Computed values

With rSCAN, we obtain for ordered Sn0.25Si0.25Ge0.5 [No. 156] a mean density of states in a window of roughly ±0.2 eV centred on EF of 0.049 states/eV per atom.
With DFT-PBE, we obtain for WNbO4 [No. 65] (-1.6% (100) biaxial strain) a mean density of states in a window of roughly ±0.2 eV centred on EF of 0.485 states/eV per atom, an energy difference ΔE with respect to the unstrained lattice of 11.60 meV atom⁻¹ and a half-trace of the in-plane stress tensor (compression negative) of -10.68 GPa.
Calculations on YAuO2 [No. 99] with DFT (LDA) (remark: doubtful) yield a mean density of states in a window of roughly ±0.2 eV centred on EF of 0.365 states/eV per atom.
In the lab, CrTe (P63/mmc) shows an ordered moment of 2.45 μB (NiAs type, for Cr). With DFT (r2SCAN), we obtain for NiAs-type CrTe a mean density of states in a window of roughly ±0.2 eV centred on EF of 0.373 states/eV per atom, a spin polarization near the Fermi level of 99.91 % and a maximum spin magnetic moment on a single atom of 3.944 μB.
In the lab, Ni (Fm-3m) shows a shear modulus of 76 GPa (typical value), a Young's modulus of 210 GPa (approximate) and a C11 of 247 GPa (cubic, single crystal, 298 K). Calculations on Ni with DFT-PBEsol yield a mean density of states in a window of roughly ±0.2 eV centred on EF of 1.627 states/eV per atom, a mean Fermi velocity ⟨vF⟩ of 2.962 10⁵ m/s, a spin polarization near the Fermi level of -79.63 %, a modulus of rigidity (Hill average) of 109.8 GPa, a VRH Young's modulus of 283.3 GPa and a second-order elastic constant C11 of 315.9 GPa.
Calculations on B2NAs [No. 156] (using the B2NP cell parameters) with DFT (r2SCAN) yield a mean density of states in a window of roughly ±0.2 eV centred on EF of 0.054 states/eV per atom.
With r2SCAN+D3(BJ), we obtain for MoTaC2 [No. 123] (uniaxial [110] strain of +1%) a mean density of states in a window of roughly ±0.2 eV centred on EF of 0.445 states/eV per atom, an energy difference ΔE with respect to the unstrained lattice of 2.105 meV atom⁻¹ and an axial stress under uniaxial loading (tensile positive) of 6.496 GPa.
Calculations on W3GeSi5 [No. 42] (+4.5% (001) biaxial strain) with r2SCAN+D3(BJ)-ATM (remark: doubtful: the average over energy may be far from the value at the Fermi level itself, and can even change the other way) yield a mean density of states in a window of roughly ±0.2 eV centred on EF of 0.090 states/eV per atom.
Calculations on FeSi [No. 225] with DFT-PBEsol (remark: not the ground state) yield a mean density of states in a window of roughly ±0.2 eV centred on EF of 1.469 states/eV per atom, a mean Fermi velocity ⟨vF⟩ of 2.516 10⁵ m/s, a spin polarization near the Fermi level of -62.07 % and a maximum spin magnetic moment on a single atom of 1.349 μB.
With DFT (LDA), we obtain for Ni2HfCaC2 [No. 115] (-3% (001) biaxial strain) a mean density of states in a window of roughly ±0.2 eV centred on EF of 0.371 states/eV per atom, an energy difference ΔE with respect to the unstrained lattice of 34.85 meV atom⁻¹ and a half-trace of the in-plane stress tensor (compression negative) of -14.23 GPa.
Calculations on BaSrRu2O6 [P4/mmm] (+1% uniaxial strain along [110]) with DFT-PBE yield a mean density of states in a window of roughly ±0.2 eV centred on EF of 0.463 states/eV per atom, a spin polarization near the Fermi level of -3.55 %, a maximum spin magnetic moment on a single atom of 1.009 μB, an energy difference ΔE with respect to the unstrained lattice of 0.812 meV atom⁻¹ and an axial stress under uniaxial loading (tensile positive) of 2.100 GPa.
With DFT (LDA), we obtain for NiRuTi2Si2 [No. 166] a mean density of states in a window of roughly ±0.2 eV centred on EF of 0.596 states/eV per atom.
With optB88-vdW, we obtain for Cu2NF [No. 115] a mean density of states in a window of roughly ±0.2 eV centred on EF of 0.338 states/eV per atom and a mean Fermi velocity ⟨vF⟩ of 3.356 10⁵ m/s.
With DFT-PBE, we obtain for Ag3Co [No. 187] a mean density of states in a window of roughly ±0.2 eV centred on EF of 0.711 states/eV per atom, a mean Fermi velocity ⟨vF⟩ of 4.563 10⁵ m/s, a spin polarization near the Fermi level of -57.68 % and a maximum spin magnetic moment on a single atom of 1.851 μB.
Calculations on SnHg4Se4Te [No. 160] (using the Cd4SnSe4Te cell parameters) with DFT-PBE (remark: doubtful) yield a mean density of states in a window of roughly ±0.2 eV centred on EF of 0.302 states/eV per atom.
Calculations on Co2PdNiGe4 [Pm] (+1.5% biaxial strain in the (001) plane) with DFT-PBEsol yield a mean density of states in a window of roughly ±0.2 eV centred on EF of 0.447 states/eV per atom, an energy difference ΔE with respect to the unstrained lattice of 4.187 meV atom⁻¹ and a half-trace of the in-plane stress tensor (compression negative) of 3.309 GPa.